Computed values

SrCo2Ga2(100) slab [P4/nmm, tetragonal], 8.3 Å slab by optB88-vdW (remark: doubtful: it includes the strain energy of another functional's geometry) -> γ_surf 1.32 J/m2
rubidium calcium chloride(100) slab [P4/mbm, tetragonal], 11.1 Å slab by DFT-r2SCAN -> calculated lowest direct band-gap energy E_dir 5.568 eV
alpha-OsP4 [P21/c], (010) surface, 9.3 Å film by HISS -> calculated E_gap 1.23 eV; vs expt.: bulk OsP4 (r, CdP4 type, P21/c): band gap 0.4 eV (powder, 300 to 500 K, thermal gap, twice the resistivity activation energy, resistivity vs temperature)
Mg6MnO8 [Fm-3m, cubic] by LDA+U -> maximum local spin moment 2.617 Bohr magnetons
LaSc2Ga2 [I4/mmm, tetragonal], Nb_Sc, substituted fraction x = 1/10 by DFT-r2SCAN -> ΔE_sub 0.86 eV
TiCoNi2Al2(010) slab [Cmmm, orthorhombic], 6.2 Å slab by HISS (remark: doubtful: it includes the strain energy of another functional's geometry) -> γ_surf 1.64 J/m2
La4NiPdN4 [Cmmm] by DFT (LDA) (remark: doubtful: it includes the strain energy of another functional's geometry) -> formation energy -1.35 eV atom⁻¹
In4PAs2Sb [P-4m2, tetragonal], Se_P, substituted fraction x = 1/4 by DFT-HSE06 -> calculated E_gap (HOMO-LUMO) 0.000 eV
Cs3CdH5 [I4/mcm, tetragonal], V_Cd×, 36-atom supercell by N12-SX -> calculated width of the largest electronic gap close to EF 3.585 eV, calculated E_gap (HOMO-LUMO) 3.585 eV
Ti4Co7Ge6 [Im-3m, cubic], Zn_Ge, substituted fraction x = 1/12 by DFT-PBEsol -> ΔE_sub 0.97 eV
Sc4AgCu(110) slab [P4/mmm, tetragonal], 9.1 Å slab by DFT-HSE06 -> WF 3.23 eV
BaIrPdO6 [P312], (11-20) surface, 10.5 Å film by DFT-HSE06 (remark: doubtful) -> calculated lowest direct band-gap energy E_dir 0.939 eV